Q: What does r2SCAN+U give for Fe2(TeO3)3 (space group Pnma)?
A: The energy above hull (E_hull) is 1 meV atom⁻¹, the D_calc is 5.70 g/cm3 and the energy of formation including the spin-orbit interaction is -1.339 eV/atom.

Q: What does r2SCAN meta-GGA give for tetragonal Mg4PdAl intermetallic (space group I422, #97)?
A: The C11 is 72.9 GPa, the C12 is 70.6 GPa, the C13 is 38.5 GPa, the C33 is 123 GPa, the C44 is 36.2 GPa and the C66 is 36.6 GPa.

Task: estimate the HSE06 hybrid DFT result for monoclinic lanthanum technetium oxide La2TcO6 (space group P21/c, #14).
Answer: maximum absolute local magnetic moment on Tc (atomic-sphere integration) 0.51 μ_B

Task: estimate the r2SCAN meta-GGA result for tetragonal Pd6GaAl intermetallic (space group P4/mmm, #123).
Answer: modulus of rigidity 48.3 GPa, Young modulus 133 GPa, Poisson's ratio 0.38, D_calc 10.5 g/cm3, incompressibility K 179 GPa and universal anisotropy index A^U 2.1

Q: What does HSE06 hybrid DFT give for orthorhombic Ra3Am2O5Te (space group Pmmm, #47)?
A: The theoretical Eg (direct) is 2.53 eV.

Task: estimate the r2SCAN meta-GGA result for hexagonal strontium lanthanum platinum phosphide SrLaPt2P2 (space group P63/mmc, #194).
Answer: unscreened Drude ħω_p 3.81 eV, minimum Drude plasma frequency over polarization directions 0.58 eV, lowest bulk plasmon energy 13.95 eV, opaque-surface solar absorptance α_sol 53 %, luminous transmittance T_lum for a 10 nm thin film 47 % and energy width ΔE of the hyperbolic window 0.30 eV

Q: What does r2SCAN with spin–orbit coupling give for Sn5(PO4)6 (space group R-3)?
A: The r2SCAN-calculated gap including spin-orbit effects is 4.40 eV.

Task: estimate the r2SCAN meta-GGA result for CuP2TeO8 (space group P21/m).
Answer: minimum phosphorus–oxygen bond distance d_min 1.50 Å, minimum copper–oxygen bond distance d_min 1.87 Å and minimum tellurium–oxygen bond distance d_min 1.90 Å

Task: estimate the HSE06 hybrid DFT result for orthorhombic Ca5Al2Ge2N8 (space group Pbcn, #60).
Answer: theoretical Eg (direct) 3.57 eV and theoretical Eg (with SOC) 3.57 eV

Q: What does r2SCAN+rVV10 give for orthorhombic potassium indium tin chloride KIn2Sn2Cl7 (space group Imm2, #44)?
A: The VB1–VB2 splitting is 0.17 eV.

Task: estimate the r2SCAN meta-GGA result for monoclinic Mg8Pd2Sn intermetallic (space group C2/m, #12).
Answer: real part ε1 of the complex permittivity for 633 nm light -22 and absorptive part ε2 of the complex permittivity for 633 nm light 20

Task: estimate the r2SCAN meta-GGA result for BaCuZn3 (space group Cmcm).
Answer: formation enthalpy -0.13 eV/atom